DFT results

crystal	case	functional	remark	principal ¹⁷⁷Hf hyperfine value (smallest in size) [MHz]	principal ¹⁷⁷Hf hyperfine value (middle in size) [MHz]	principal ¹⁷⁷Hf hyperfine value (largest in size) [MHz]
baddeleyite-type HfO$_{2}$	lanthanum substitutional on hafnium paired with an indium substitutional on hafnium, charge -1, spin 1/2, about C1 symmetry, nucleus: Hf with 7 O at 2.01 to 2.34 Å, 2.17 Å from the atom with the most spin	HSE06	this charge is never the stable one; the isotropic part lacks core polarization	-24.1	-25.3	-27.1